{"compound": "Mg₃Ga₂Si₃N₈", "space_group": "P-4, no. 81", "system": "neutral Mg vacancy (V(Mg)) (site 2 of 2), 32-atom simulation cell", "method": "optPBE-vdW", "net μ_spin per cell [μB]": 2, "maximum local spin moment [μB]": 0.318}
{"compound": "NiCuTe (110) surface", "space_group": "F-43m, no. 216", "system": "t_film = 6.1 Å", "method": "hybrid DFT (HSE06)", "D(E) averaged from about 0.2 eV below to about 0.2 eV above EF [states/eV per atom]": 0.448}
{"compound": "PbSnSe₂ (100) surface", "space_group": "P4/nmm, no. 129", "system": "t_film = 4.4 Å", "method": "hybrid DFT (HSE06)", "remark": "doubtful: it includes the strain energy of another functional's geometry", "surface formation energy [J m⁻²]": 0.13}
{"compound": "CdMg₃Zn₂Te₆", "space_group": "Cm, no. 8", "method": "HSE06@PBE", "calculated bandgap [eV]": 2.34}
{"compound": "CrFe₄Rh", "space_group": "F-43m, no. 216", "method": "WC", "remark": "doubtful", "D(E) averaged from about 0.4 eV below to about 0.4 eV above EF [states/eV per atom]": 0.966, "spin polarization near EF [%]": 11.00, "maximum local spin moment [μB]": 2.014}
{"compound": "Mn₂IrCo₂PtGa₂", "space_group": "P-4m2, no. 115", "system": "neutral Ir-on-Co antisite defect (Ir(Co)) (site 2 of 2), pure-element reservoirs, 32-atom supercell", "method": "r2SCAN+rVV10", "E_f [eV]": -0.38}
{"compound": "Zr2Co2Au", "space_group": "P4/mbm", "system": "neutral Co-on-Zr antisite, 30-atom cell, from the pure elements", "method": "DFT-PBEsol", "E_f [eV]": 2.37}
{"compound": "Ag₂In", "system": "(001) slab, t_film ≈ 12 Å, surface ∥ parent {0001}_hex, Au replacing the outermost In", "method": "hybrid DFT (HSE06)", "calculated bandgap [eV]": 0.00}
{"compound": "PuRhGa", "space_group": "P31m", "system": "neutral Rh-on-Pu antisite, 27-atom cell", "method": "DFT-PBEsol", "remark": "not the ground state", "D(E) averaged from about 0.4 eV below to about 0.4 eV above EF [states/eV per atom]": 1.902, "spin polarization near EF [%]": 73.03, "net μ_spin per cell [μB]": 39.66, "maximum local spin moment [μB]": 4.707}
{"compound": "SrIrSi", "space_group": "P213", "system": "(001) surface, 12.9 Å film", "method": "DFT (LDA)", "remark": "doubtful: it includes the strain energy of another functional's geometry", "surface formation energy [J m⁻²]": 1.35}
{"compound": "BaMgAuAg (11-20) surface", "space_group": "R3m, no. 160", "system": "t_film = 9.5 Å", "method": "DFT (LDA)", "remark": "doubtful: it includes the strain energy of another functional's geometry", "surface formation energy [J m⁻²]": 0.97}
{"compound": "YTi2Co2", "space_group": "I4/mmm", "system": "(100) surface, 4.1 Å film", "method": "BEEF-vdW", "D(E) averaged from about 0.2 eV below to about 0.2 eV above EF [states/eV per atom]": 1.057}